Compound & Symmetry & Case & Theory & Remark & Result \\
\hline
H-type La2Si2O7 & P-1 & neutral La vacancy (site 2 of 4), 44-atom cell & DFT (PBEsol) & - & net spin moment of the cell 3 μB; largest spin moment on one atom 0.430 μB \\
NiF3 & R-3 & (11-20) surface, 12.0 Å film & hybrid DFT (HSE06) & doubtful: the result may owe much to the strain of another method's geometry & calculated band gap 1.14 eV \\